Simulation summary

HSE06 at r2SCAN's lattice predicts that a vacancy of O next to interstitial H in Cu2O (Pn-3m) (charge +1, D2d but nearly Td symmetry, local vibrational mode: the highest of 2, 2-fold degenerate) (remark: the H fills the vacancy) has a harmonic wavenumber for a supercell of 72 lattice sites with single-k-point sampling of 1269 cm^-1.